First-principles data

hydroxylated monoclinic ZrO2(-111), with 4.5 bridging OH per nm², surface Zr atom (bonded to 6 O, and to S of the adsorbate; 1.3 Å below the adsorbate-free surface's top heavy atom) beside intact adsorbed BuSH, coverage 0.75 per nm²
functional: r2SCAN+rVV10
remark: at best metastable, as a reacted form is lower; a bond of the surface opens
smallest bonded Zr–O distance: 2.04 Å
longest Zr-O bond distance: 2.23 Å
bond length between surface Zr and adsorbate S: 2.83 Å